| formula | space group | case | method | remark | result |
|---|---|---|---|---|---|
| a-Al2O3 with a surface OH coverage of 7.2 per nm² | - | reaction [C2H3O2]* + Mo(C6H6)2 → [C2H3O2]Mo(C6H6)* + C6H6 at a full inhibitor layer of acetic acid (bound by AcOH + OH* → C2H3O2* + H2O; 5.4 per nm²), less one molecule per cell,, 1.11 nm² cell | HSE06-D3(BJ)//r²SCAN+rVV10 | not checked against measurements; a lower path may exist; a structure isn't fully relaxed; from a constrained structure, not a true saddle; one patch of a glass that a learned potential made; the constraint may raise the top; the reference layer relaxed to a lower form; the slab has a lower form; the true top may be higher | TS energy relative to separated reactants 1.83 eV |
| amorphous Si3N4 with 4.3 NH2 and 4.3 NH per nm² | - | reaction N-H* + HfCl4 → N-HfCl3* + HCl at a full inhibitor layer of butyltrihydroxysilane (bound by Si(nBu)(OH)3 + NH2* → SiC4H11O3* + NH3; 3.4 per nm²), 1.16 nm² cell | r²SCAN+rVV10 | an unconfirmed saddle; one patch of a glass that a learned potential made; the slab has a lower form | Hf–N distance of the forming or breaking bond in the activated complex 2.30 Å; shorter of the two N-H distances involved in the reaction at the transition state 1.63 Å; longer active N-H distance in the transition state 5.30 Å; Hf–Cl distance of the forming or breaking bond in the activated complex 3.90 Å; H–Cl distance of the forming or breaking bond in the activated complex 1.42 Å |
| surface reaction MoF5(ads) + SiH3(ads) → MoF4(ads) + SiH3F(ads) on Mo(110) | - | - | harmonic transition-state theory on rev-vdW-DF2 | this method missed its lab check on barriers; the path may rise further; only an estimate, as no saddle converged | lg(kf/s⁻¹) at 200 °C, site-normalised, unit coverages 7.6; lg(kf/s⁻¹) at 300 °C, site-normalised, unit coverages 8.2; lg(kf/s⁻¹) at 400 °C, site-normalised, unit coverages 8.7; log10(k_rev/s⁻¹) at 300 °C, per site at unit coverages 1.5 |
| one Sn atom on free-standing single-layer h-BN with a tetravacancy (one N and its three neighbours) where O replaces each of the 6 rim atoms | - | - | RPBE on r²SCAN+rVV10 geometries | the same calculation in r2SCAN+rVV10 missed its lab check | binding energy at the global-minimum site with respect to the free atom, positive if bound 0.06 eV; energy of the transition state for crossing the sheet, with the free atom as zero 1.54 eV; energy of the lowest-energy site referenced to the adatom on the pristine sheet -0.02 eV; ΔETS for passing through the sheet (ref. adatom on pristine sheet) 1.59 eV |
| gaseous SnF2(OH)2 | - | name: difluorodihydroxotin | ωB97M-V without VV10//ωB97X-D3(BJ) | - | permanent electric dipole moment 0.51 D |
| amorphous In-Ga-Zn oxide (In:Ga:Zn = 10:1:1) | - | In atom (bonded to 6 O; 3.73 Å from the defect) at an O vacancy holding one H (charge +1; as H on metal; the missing O was bonded to 4 In; nearest metals In at 2.1 Å, In at 2.2 Å, In at 2.3 Å, In at 2.6 Å and In at 3.5 Å) | DFT-r2SCAN | not checked against measurements; a learned potential made the glass; without the cell's charged background, about 0.2 eV higher per unit of positive charge; with the core hole its sign may differ | In 1s binding energy shift in the initial-state approximation, relative to the In mean in the pristine film 0.18 eV; defect-induced initial-state shift in the In 1s binding energy of the same atom 0.00 eV |
| gas-phase dissociative ionization e⁻ + Ta(NtBu)Cl → TaCl⁺ + NtBu + 2 e⁻ | - | - | ωB97M-V//ωB97X-D3(BJ) | not checked against measurements; spin-contaminated | thermochemical threshold Eth(0 K) 13.37 eV |
| baddeleyite-type HfO2 | - | titanium-carbon pair (Ti_Hf–C_O), charge +2, at a 3-fold site of O, C1 symmetry | PBEsol at r²SCAN's lattice | - | mean separation of the defect's carbon atom from 2 neighbouring oxygen atoms 1.476 Å |
| the gas-phase dissociative electron attachment e⁻ + SiF2(NEtMe) → SiF(NEtMe) + F⁻ | - | - | CCSD(T)//ωB97X-D3(BJ) | not checked against measurements | thermochemical threshold Eth(0 K) 1.11 eV |
| otherwise uncovered silicon (001) surface with 2×1 periodicity | - | reaction SiH2Cl* → SiHCl* + H* (decomposition of an adsorbed fragment; the group's H moves to a surface Si atom that is bonded to its site, and its Si atom bonds to a surface Si atom that is bonded to its site) at neighbouring atoms of two dimers in one row (Si-SiH2Cl and Si-Cl), 2.36 nm² cell | transition-state theory on RPBE//r²SCAN+rVV10 | r2SCAN+rVV10 missed its lab check on barriers; a bare dimer is flat rather than buckled in some state | log10 of k in 1/s for the activated step at a temperature of 400 °C 8.2; log10 of k in 1/s for the activated step at a temperature of 600 °C 9.2; log10 of k in 1/s for the activated step at a temperature of 800 °C 9.8; log10 of k in 1/s for the activated step at a temperature of 1000 °C 10.3 |
| freestanding (001)-oriented ZrO2 thin film 4 cation layers thick, cut from the ferroelectric orthorhombic Pca2_1 phase | - | polar axis c, 1×2 cell, with 1 × (O²⁻ added on the positive face and O²⁻ taken off on the negative face) per 53 Å² cell | one-shot HSE06 on r²SCAN+rVV10 orbitals and geometries | this method missed its lab check; it may have no barrier to the lower form; only metastable; the k-mesh can miss a band edge | ionisation potential from the bulk valence band maximum at the positively polarised face 7.81 eV; ionisation energy from the bulk band edge (polarisation's negative face) 8.67 eV |
| a Si vacancy with added H near the interface of SiO2 on the polar faces of 4H-SiC | - | 3.2 Å into the 4H-SiC from interface 1, the Si face, (0001), of 4H-SiC against SiO2 | DFT-HSE06 | one site in one model; the defect moves or rebonds away from this site; not checked against measurements | passivation reaction energy referenced to H2 molecules, with the Fermi level at midgap of 4H-SiC (negative = exothermic) -1.36 eV |
| I-elimination step cyclo[CH(SiI)CHCHCHCH]* → cyclo[CH(Si)CHCHCHCH]* + I* on a CoSi(100) slab with Co/Si termination | - | - | RPBE//rev-vdW-DF2 | not checked against measurements | reaction energy relative to isolated adsorbed species, without coadsorbate interactions 0.21 eV |
| amorphous-phase InGaZnO4 | - | In atom (neighbours O at 2.08, 2.09, 2.11, 2.17 and 2.28 Å; H at 2.02 Å; nearest metal Ga at 2.99 Å; 2.02 Å from the defect) at an O vacancy holding two H (charge +1; as two H on metals; the missing O was bonded to 3 In and 1 Zn; nearest metals Zn at 1.7 Å, In at 2.3 Å, In at 2.3 Å, In at 2.5 Å and Zn at 3.0 Å) | LAK on r²SCAN geometries | a learned potential made the glass; the structure isn't a minimum in HSE06; the isotropic part lacks core polarization; this form is never the stable one in HSE06 | ¹¹⁵In hyperfine tensor average (Axx + Ayy + Azz)/3 -108 MHz; ¹¹⁵In hyperfine coupling tensor principal component (smallest in magnitude) -83.0 MHz; middle eigenvalue of the In-115 hyperfine matrix (ordered by magnitude) -118 MHz; ¹¹⁵In hyperfine interaction along the principal axis of strongest coupling -122 MHz |
| the reaction CH2CHC(O)CHCHC* → CH2CHC(O)CHCC* + H* on Rh(211) | - | - | rev-vdW-DF2 | this method missed its lab check | energy barrier for the surface reaction from the adsorbed initial state 0.79 eV |
| ZrO2 in the tetragonal P42/nmc structure with Sr replacing 3.12% of the cations, charge-balanced by vacancies on 1.56% of the O sites | - | clamped to the polar phase's (111) plane at 0% biaxial strain, in its own lowest orientation, one quasi-random Zr31SrO63 cell | DFT (LDA) | not checked against measurements | direction-averaged optical permittivity 5.51 |
| AlN | P6_3mc | ordered alloy with B substituting for 1 of 8 Al atoms, wurtzite structure, neutral Al7BN8 cell of symmetry P3m1, in tension along [0001], other stresses relaxed | DFT-r2SCAN | - | true axial stress σt under 8.8% tensile strain 27.8 GPa |
| silicon-doped wurtzite Al0.75Sc0.25N (18.8% of the cation sites) with 6.25% compensating cation vacancies | - | stress-free, one quasi-random Al24Sc12Si9N48 cell | r²SCAN+rVV10 | this method missed its lab check | thickness coupling coefficient kt² 19.9 % |
| a-In-Ga-O (cation ratio In:Ga = 2:1) | - | In atom (neighbours O at 2.07, 2.08, 2.14, 2.28 and 2.29 Å; nearest metal In at 3.04 Å; 2.19 Å from the defect) at an O vacancy (charge +1; the missing O was bonded to 4 In; nearest metals In at 2.1 Å, In at 2.2 Å, In at 2.4 Å, In at 2.5 Å and Ga at 3.4 Å) | HSE06 on r²SCAN geometries | a learned potential made the glass; it may ionize in a larger cell; this form is never the stable one in HSE06 | spin-up minus spin-down s-electron count in the atomic PAW sphere 0.025 electrons; p-projected spin density integrated over the atomic PAW sphere 0.017 electrons; d contribution to the atomic spin moment inside the PAW sphere 0.005 electrons |
| an isolated pair of neutral I and Lu atoms | - | lowest electronic state found, head-on collision, by centre-of-mass energy | scalar-relativistic LDA | not checked against measurements | distance of closest approach r0 at E = 1 eV 2.009 Å; distance of closest approach r0 at E = 3 eV 1.940 Å; distance of closest approach r0 at E = 10 eV 1.783 Å; distance of closest approach r0 at E = 30 eV 1.558 Å; distance of closest approach r0 at E = 100 eV 1.254 Å; distance of closest approach r0 at E = 300 eV 0.989 Å |
| the aqueous equilibrium [TiF3(OH)(H2O)2] ⇌ [TiF3(OH)2]⁻ + H2O + H⁺ | - | - | r²SCAN-D4/SMD//B3LYP-D4 with no outer waters and a literature proton hydration energy | the same calculation in ωB97M-V/SMD missed its lab check; the method's mean absolute error on like measurements is 4.0 log units | −log Ka at 25 °C 4.7 |
| monoclinic HfO2, space group P21/c, doped with ytterbium (12.5% of cation sites) and containing 3.12% compensating oxygen vacancies | - | stress-free, one quasi-random Hf28Yb4O62 cell | DFT-PBEsol | not checked against measurements; 4f levels left out | computed band gap (counting any defect levels) 3.67 eV |
| pair of neutral Co and Pd atoms in vacuum | - | lowest electronic state found, spin-unrestricted | scalar-relativistic MP2 | unlike r2SCAN's | Nα − Nβ at R = 1.4 Å 1 |
| CH3C(CH3)N adsorbed on Al-terminated θ-CuAl2(001) | - | - | RPBE//rev-vdW-DF2 | the same calculation in rev-vdW-DF2 missed its lab check | formation energy referenced to gas-phase CH4, NH3 and H2 2.74 eV |
| MgO | Fm-3m | boron on the magnesium site, in its lowest form at each charge | DFT-HSE06 | not checked against measurements | formation energy change ΔE_form at the VBM for defect charge -1 and a -1.5% hydrostatic change in cell volume 167 meV; formation energy change ΔE_form at the VBM for defect charge -1 and a +1.5% hydrostatic change in cell volume -170 meV; strain-induced change in formation energy of the defect in charge state -1 with the Fermi level at the valence band maximum, most favourable orientation, (001) biaxial strain of -2% 142 meV; strain-induced change in formation energy of the defect in charge state -1 with the Fermi level at the valence band maximum, most favourable orientation, (001) biaxial strain of +2% -547 meV; formation energy at -1% strain under [110] uniaxial stress relative to the unstrained crystal, charge state -1, energetically most favourable orientation, Fermi level at the valence band maximum 12 meV; formation energy at +1% strain under [110] uniaxial stress relative to the unstrained crystal, charge state -1, energetically most favourable orientation, Fermi level at the valence band maximum -171 meV |
| gas-phase dissociative ionization e⁻ + TeMe(vinyl) → TeMe + C2H3⁺ + 2 e⁻ | - | - | PBE0-D3(BJ)//ωB97X-D3(BJ) | not checked against measurements | thermochemical threshold Eth(0 K) 11.32 eV |
| 180° ferroelectric domain wall lying in the (10-10) plane of wurtzite Al0.500Ga0.500N | - | the zigzag inversion boundary IDB*, one random arrangement of 216 sites | HSE06 on r²SCAN+rVV10 geometries | not checked against measurements | EDW 291 mJ/m²; average domain wall migration barrier per unit area for a one-step advance of a flat wall 553 mJ/m² |
| the gas-phase reaction Ni(acac)2 → Ni(acac)(CH3) + CH3C(O)CHCO | - | acac: acetylacetonate | rev-vdW-DF2//PBE0-D3(BJ) | the same calculation in ωB97M-V missed its lab check on main-group barriers; the saddle lies below the separated products; a ground state's spin is unsure; a bond opens before this saddle, over an unknown barrier; the products need a change of spin | transition-state enthalpy relative to reactants at 298 K, one step 158.8 kJ mol⁻¹ |
| amorphous mixed oxide of indium, gallium and zinc in the atomic proportions 3:1:2 | - | O atom (bonded to 1 In, 1 Ga and 2 Zn at 1.95 to 2.22 Å), defect-free, quenched sample 3 | LAK on r²SCAN geometries | such values missed their lab check; a learned potential made the glass | nuclear quadrupole coupling constant C_Q of ¹⁷O -2.42 MHz |
| sinoite (Si2N2O) | - | germanium on the silicon site, charge -1, spin 1/2, about C1 symmetry, nucleus: Si with 1 O at 1.64 Å and 3 N at 1.67 to 1.73 Å, 3.01 Å from the atom with the most spin | PBEsol on HSE06 geometries | this charge is never the stable one | spin density integrated over the atom's Voronoi cell 0.010 electrons |
| gas-phase dissociative ionization e⁻ + InCl3(py) → InCl2(py)⁺ + Cl + 2 e⁻ | - | py: pyridine | r²SCAN-D4//ωB97X-D3(BJ) | not checked against measurements | thermochemical threshold Eth(0 K) 10.51 eV |
| gas-phase reaction Te(NEt2)2 → Te(NEt2) + NEt2 | - | - | r²SCAN-D4//PBE0-D3(BJ) | not checked against measurements | bond dissociation enthalpy, ΔH_298 139.6 kJ mol⁻¹ |